We ran hybrid DFT (HSE06) on an O vacancy near the interface of amorphous Al2O3 on amorphous SiO2 (1.2 Å into the amorphous Al2O3 from interface 1, at a site bonded to 3 Al, Fermi level at the VBM of amorphous Al2O3, against O2 molecules) (remark: one site in one model; not checked against measurements) and found that its E^f (q = +1) is 3.13 eV and its E^f (q = 0) is 6.53 eV.
We ran DFT (r2SCAN) on Sn→Al substitution (Sn in place of Al) at the Σ3 (112)[1-10] symmetric tilt GB in CsCl-structure NiAl (one solute atom per 0.80 nm²) (remark: not checked against measurements) and found that its segregation energy at the most stable site, relative to a substitutional site in bulk NiAl (negative = favorable segregation) is -0.32 eV.
We ran ωB97X-D3(BJ) on the gas-phase protolysis Ru(EtCp)(dmpd) + N2H4 → Ru(NH2NH)(EtCp) + Hdmpd (Hdmpd: 2,4-dimethyl-1,3-pentadiene, dmpd: 2,4-dimethylpentadienyl) and found that its r_Ru–N (new bond in product 1) is 1.89 Å, its Mayer bond index for the Ru-N bond formed in the first product is 1.02, its Hirshfeld charge of Ru in the first product is 0.26 e, its r(H–C) for the bond formed in the second product is 1.10 Å and its Mayer's bond order for the new hydrogen-carbon bond in the second-listed product is 0.96.
When the reaction O-H* + hexyne → O-(hexyne·H)* (hexyne = 3-hexyne) on (0001) surface of β-Si3N4 with 6.0 OH and 6.0 NH groups per square nanometre (1.50 nm² cell) is calculated with rev-vdW-DF2//r2SCAN+rVV10 (remark: r2SCAN+rVV10 missed its lab check on barriers; the slab has a lower form), the transition-state energy relative to the adsorbed state is 1.69 eV and the transition-state energy relative to the separated reactants is 1.12 eV.
When Al,Y-codoped polar orthorhombic (Pca2_1) HfO2 with Al on 6.25% and Y on 6.25% of the cation sites and compensating vacancies on 3.12% of the O sites (stress-free, one quasi-random Hf28Al2Y2O62 cell, single domain, axis 1 the long one and 3 along the polarization as counted from fluorite) is calculated with r2SCAN+rVV10 (remark: not checked against measurements; the polar phase is strongly distorted), the effective d33,f of a film clamped by its substrate, along c is -2.63 pm/V.
We ran hybrid DFT (HSE06) on a nitrogen substitutional on sulfur in zinc-blende ZnS (in its lowest form at each charge) (remark: not checked against measurements) and found that its ε(0/-1) − E_VBM at ΔV/V = -1.5% (hydrostatic) is 0.281 eV, its ε(0/-1) − E_VBM at ΔV/V = +1.5% (hydrostatic) is 0.449 eV, its charge transition level ε(0/-1) relative to the VBM at -2% biaxial strain in the (001) plane, most favorable defect orientation is 0.225 eV, its charge transition level ε(0/-1) relative to the VBM at +2% biaxial strain in the (001) plane, most favorable defect orientation is 0.371 eV, its CTL (0/-1) from the valence band edge at -1% strain, [110] uniaxial loading, most favourable orientation is 0.308 eV and its CTL (0/-1) from the valence band edge at +1% strain, [110] uniaxial loading, most favourable orientation is 0.375 eV.
We ran DFT (r2SCAN) on the hydrogen–vacancy complex (H_i–V_In) in CuAu-I ordered InGaAs2 (an ordered alloy, in its lowest form at each charge) (remark: not checked against measurements) and found that its relaxation volume of the defect with charge -2, electron chemical potential at the VBM is -18.5 Å3, its relaxation volume for q = -2, E_F at the CBM is -49.3 Å3, its strain derivative of the defect formation energy, dE_f/dε, for biaxial tension in the (001) plane, q = -2, E_F at the VBM is 172 meV/%, its minimum strain derivative of the defect formation energy over orientations, uniaxial tension along [100] of the tetragonal cell, charge state -2, Fermi level at the VBM is 75 meV/% and its max. dE_f/dε over orientations (uniaxial stress ∥ [100], tetragonal cell, tensile ε > 0, q = -2, E_F = E_VBM) is 94 meV/%.
When the complexation reaction [VCl5(H2O)] + Cl⁻ ⇌ [VCl6]⁻ + H2O in aqueous solution is calculated with DLPNO-CCSD(T)/CBS//B3LYP-D4 plus ωB97M-V/SMD solvation with no outer waters (remark: the same calculation in ωB97M-V/SMD missed its lab check; the method's mean absolute error on like measurements is 9.5 log units; a large T1 diagnostic), the log stability constant (log₁₀ K) at 25 °C is 7.4.
When a surface Ni atom (bonded to 4 Si, and to Mo of the adsorbate; 0.1 Å above the adsorbate-free surface's top heavy atom) beside reacted Mo(CO)6 (split into C5MoO5 (on Ni and Si) and CO (on Ni)) on clean (010)-oriented NiSi surface (Pnma convention, b shorter than a and c) (coverage 0.89 per nm²) is calculated with RPBE ΔSCF on r2SCAN+rVV10 geometries (remark: its lab check passed, but had no case like this; the thin slab distorts; the surface is metastable, as it has a lower form; other products may be lower), the nickel 2p3/2 core-electron binding energy shift (ΔCEBE) from the same level in the substrate is -0.78 eV.
When interstitial Ru in Cu2O in Pn-3m is calculated with DFT (r2SCAN), the net atomic charge of Ru from Bader analysis, defect charge state -1 is 0.11 e.
We ran HSE06-D3(BJ)//r2SCAN+rVV10 on the reaction O-H* + Hf(NEtMe)4 → O-Hf(NEtMe)3* + HNEtMe (first ligand exchange) on hydroxylated monoclinic ZrO2(-111), with 4.5 bridging OH per nm² (1.33 nm² cell) (remark: r2SCAN+rVV10 missed its lab check on barriers; crowded by its periodic images) and found that its forward reaction barrier from the adsorbed state is 0.31 eV, its transition-state energy relative to the separated reactants is -2.15 eV and its reverse barrier from the adsorbed products is 0.93 eV.
We ran harmonic transition-state theory on rev-vdW-DF2 on the reaction CH2C(CH2)NH2* → CH2C(CH2)NH* + H* on Si-terminated CoSi2(111) (remark: this method missed its lab check on barriers) and found that its log10(k_f/s⁻¹) at 200 °C is 5.0, its log10(k_f/s⁻¹) at 300 °C is 6.4, its log10(k_f/s⁻¹) at 400 °C is 7.3 and its log10(k_rev/s⁻¹) at 300 °C, per site at unit coverages is 4.2.
We ran DFT (LDA) on HfO2:Yb (Pca2₁, 6.25% cation-site substitution, 1.56% of O sites vacant for charge balance) (stress-free, one quasi-random Hf30Yb2O63 cell, single domain, axis 1 the long one and 3 along the polarization as counted from fluorite) (remark: not checked against measurements) and found that its piezoelectric coefficient e33 is -1.36 C/m2, its piezoelectric coefficient e31 is -1.02 C/m2, its piezoelectric coefficient e32 is -1.28 C/m2, its piezoelectric coefficient e15 is -0.11 C/m2 and its piezoelectric coefficient e24 is 0.68 C/m2.
We ran ωB97X-D3(BJ) on gaseous InCl(NH2)2⁻ (doublet, anion of: diamidochloroindium) and found that its vibrational zero-point energy is 1.348 eV, its minimum harmonic frequency ω_min is 88 cm^-1 and its largest harmonic wavenumber is 3591 cm^-1.
When an isolated system of one neutral gallium atom and one neutral rhenium atom (lowest electronic state found, spin-unrestricted) is calculated with scalar-relativistic r2SCAN, the number of unpaired electrons (n_α − n_β) at r = 0.35 Å is 0.00, the number of unpaired electrons (n_α − n_β) at r = 0.4 Å is 0.00, the number of unpaired electrons (n_α − n_β) at r = 0.45 Å is 0.00, the number of unpaired electrons (n_α − n_β) at r = 0.5 Å is 0.00, the number of unpaired electrons (n_α − n_β) at r = 0.6 Å is 0.00 and the number of unpaired electrons (n_α − n_β) at r = 0.7 Å is 0.00.
We ran HISS on interstitial O2 in an amorphous In–Ga–Zn oxide with atomic ratio In:Ga:Zn = 1:1:4 (at a site beside a void where it rests at charge 0 as a triplet O2 molecule, with O bonded to no metal, and O bonded to no metal) (remark: a learned potential made the glass; not checked against measurements, and a related check on crystals missed; one site in one model) and found that its (0/-2) defect level below the bottom of the conduction band is 0.94 eV, its (0/-1) defect level below the bottom of the conduction band is 1.26 eV and its (-1/-2) defect level below the bottom of the conduction band is 0.61 eV.
When Ge on Sn's site in rutile SnO2 in P42/mnm (neutral, 1e20 defects/cm³, averaged over directions) is calculated with PBEsol (partly with r2SCAN force constants) + T-matrix and Boltzmann transport (remark: the same calculation in r2SCAN missed its lab check), the lattice thermal conductivity (T = 300 K, boundary mean free path Λ_b = 20 nm) is 10.1 W/m-K, the lattice thermal conductivity (T = 300 K, boundary mean free path Λ_b = 100 nm) is 18.6 W/m-K and the lattice thermal conductivity (T = 300 K, boundary mean free path Λ_b = 1000 nm) is 28.5 W/m-K.
When the gas-phase electron-impact dissociative ionization CH2(SiH3)2 + e⁻ → SiH3CH2SiH2⁺ (rearranged) + H + 2e⁻ (parent molecule: 1,3-disilapropane) is calculated with PBE0-D3(BJ)//ωB97X-D3(BJ) (remark: not checked against measurements), the E_th (thermochemical, 0 K) is 10.33 eV.
When the reaction Mo(CO)6 → Mo(CO)5* + CO* at a full inhibitor layer of hexafluoroacetylacetone (enol) (bound by Hhfac → C5HO2F6* + ½ H2; 2.6 per nm²), less one molecule per cell, on pristine Mo(110) (1.54 nm² cell, gas at 10 Pa) is calculated with transition-state theory on rev-vdW-DF2//r2SCAN+rVV10 (remark: not checked against measurements; from a constrained structure, not a true saddle; the top may be a constrained point on the way into the layer; with estimated vibrations), the Arrhenius activation energy for reaction from the adsorbed state (250 °C) is 0.56 eV, the lg(k/s⁻¹) for the reaction starting from the adsorbed state, 250 °C is 8.0, the log10 of the backward rate constant (s⁻¹) at 250 °C is -13.4 and the base-10 logarithm of the reactive sticking coefficient, 250 °C is -3.5.
When an adlayer of SiH on Si-terminated tetragonal MoSi2(112) (1.24 nm² cell) is calculated with rev-vdW-DF2 (remark: not checked against measurements; may be far too high, as forms that rebuild the surface were set aside), the integral formation energy per adsorbate at 4.8 nm⁻², SiH4(g)/H2(g) references is -0.34 eV.
When the gas-phase dissociative ionization e⁻ + IrMe3 → IrMe2⁺ + CH3 + 2 e⁻ is calculated with ωB97M-V//ωB97X-D3(BJ) (remark: not checked against measurements; includes a large, rough spin-orbit shift), the E_th (thermochemical, 0 K) is 10.50 eV.
When a Zn atom (bonded to 5 O; 3.52 Å from the defect) at an O vacancy (charge +2; the missing O was bonded to 3 In; nearest metals In at 2.1 Å, In at 2.4 Å, In at 2.5 Å, Ga at 3.1 Å and Zn at 3.5 Å) in non-crystalline In–Ga–Zn oxide with [In]:[Ga]:[Zn] = 5:1:3 is calculated with DFT (r2SCAN) (remark: such values missed their lab check; a learned potential made the glass), the C_Q(⁶⁷Zn) is 19.9 MHz and the EFG asymmetry parameter η is 0.55.
When a freestanding HfO2 membrane with (100) faces and 6 cation layers, derived from the polar oIII polymorph (Pca2_1) (polar axis c, 1×2 cell, bare, doped with 2 Y for Hf and 1 O vacancy per 51 Å² cell, dopants in the outermost cation layer) is calculated with one-shot HSE06 on r2SCAN+rVV10 orbitals and geometries (remark: the same calculation in r2SCAN+rVV10 missed its lab check; the doped film is only metastable; the doped film is only metastable with the dopants in the middle), the Y segregation energy relative to the slab centre (negative if favourable) is -0.520 eV per Y.
We ran HISS on oxygen vacancy near the a-Al2O3/a-InGaZnO4 interface (0.2 Å into the amorphous InGaZnO4 from interface 1, at a site bonded to 1 Al + 1 Ga + 1 Zn) (remark: one site in one model; a metastable level in HSE06; the glass itself may hold the carrier; the same calculation in HSE06 missed its lab check) and found that its thermodynamic transition level ε(+1/0) relative to the valence band maximum of amorphous InGaZnO4 is 2.70 eV.
We ran PBEsol + a Boltzmann size-effect model on ZrNi2Al5 in I4/mmm (averaged over orientations, single crystal with fully diffuse surfaces) (remark: not checked against measurements; its bulk resistivity comes from a calculation that missed its lab check) and found that its 295 K resistivity of a 5 nm-thick film is 36.9 uOhm cm, its 295 K resistivity of a 10 nm-thick film is 27.0 uOhm cm, its 295 K resistivity of a 20 nm-thick film is 21.5 uOhm cm and its 295 K resistivity of a 50 nm-thick film is 18.1 uOhm cm.
We ran HSE06-D3(BJ)//r2SCAN+rVV10 on the reaction O-H* + HfCpCl3 → O-HfCl3* + CpH (HfCpCl3 = trichloro(cyclopentadienyl)hafnium) at a full inhibitor layer of (dimethylamino)trimethylsilane (bound by SiMe3(NMe2) + H* → SiC3H9* + C2H7N; 2.8 per nm²) on amorphous SiO2 with 4.1 OH per nm² (1.45 nm² cell) (remark: not checked against measurements; a higher saddle may lie on the way; one patch of a glass that a learned potential made; the slab has a lower form) and found that its transition-state energy relative to the separated reactants is 2.38 eV, its transition-state energy relative to the adsorbed state is 3.04 eV and its inhibitor-induced shift in transition-state energy (inhibited minus uninhibited surface, each at its best site) is 2.36 eV.
When BHF2(ads) → BF2(ads) + H(ads) on the W(110) surface is calculated with harmonic transition-state theory on RPBE//rev-vdW-DF2, the log10(k_f/s⁻¹) at 200 °C is 12.5, the log10(k_f/s⁻¹) at 300 °C is 12.8, the log10(k_f/s⁻¹) at 400 °C is 12.9, the log10(k_rev/s⁻¹) at 300 °C, per site at unit coverages is 10.7 and the log10 of the reaction probability per incident gas molecule at 300 °C is -0.1.
When gaseous EtSH (name: ethanethiol) is calculated with binary-encounter-Bethe (BEB) theory on Hartree-Fock orbitals with an ωB97M-V threshold, the peak electron-impact total ionization cross section (TICS) is 9.54 Å².
When a Ga atom (bonded to 5 O; 3.59 Å from the defect) at an O vacancy holding one H (charge -1; as H on metal; the missing O was bonded to 2 In, 1 Ga and 1 Zn; nearest metals Zn at 1.8 Å, In at 1.8 Å, Zn at 2.5 Å, In at 2.7 Å and In at 3.5 Å) in non-crystalline In–Ga–Zn oxide with [In]:[Ga]:[Zn] = 4:1:1 is calculated with HSE06 on r2SCAN geometries (remark: such values missed their lab check; a learned potential made the glass; it may ionize in a larger cell; metals trap two of the electrons, and in HSE06 such forms are almost never as stable as charge +1), the NQCC C_Q for Ga-71 is 16.1 MHz.
When the gas-phase ion-pair formation e⁻ + GaCl(NMe2) → GaCl⁻ + NMe2⁺ + e⁻ is calculated with B2GP-PLYP-D3(BJ)//ωB97X-D3(BJ) (remark: not checked against measurements; a ground state's spin is unsure; the ion is taken intact, though it has a lower isomer), the E_th (thermochemical, 0 K) is 9.56 eV.
When an O atom (bonded to 1 Ga and 3 Zn; 2.39 Å from the defect) at interstitial H (charge +1; as a hydroxyl; nearest metals Zn at 2.3 Å, Zn at 2.3 Å, Zn at 2.5 Å, In at 2.6 Å and Ga at 2.9 Å) in amorphous InGaZnO4 is calculated with DFT (r2SCAN) (remark: such values missed their lab check; a learned potential made the glass), the nuclear quadrupole coupling constant C_Q of ¹⁷O is -1.50 MHz and the EFG asymmetry parameter η is 0.24.
We ran binary-encounter-Bethe (BEB) theory on Hartree-Fock orbitals with an ωB97M-V threshold on gaseous GeHMeCl2 (name: dichloro(methyl)germane) (remark: not checked against measurements) and found that its peak electron-impact total ionization cross section (TICS) is 12.3 Å² and its position of the maximum in the electron ionisation cross-section is 70 eV.